First-principles data

| formula | case | theory | remark | quadrupole coupling C_Q of ¹⁷O [MHz] |
|---|---|---|---|---|
| amorphous InGaZnO4 | O atom (bonded to 3 Ga; 3.32 Å from the defect) at an O vacancy (charge 0; the missing O was bonded to 1 In, 1 Ga and 2 Zn; nearest metals In at 1.7 Å, Zn at 1.9 Å, Zn at 2.1 Å, Ga at 2.6 Å and In at 3.3 Å) | LAK on r2SCAN geometries | such values missed their lab check; a learned potential made the glass | 4.61 |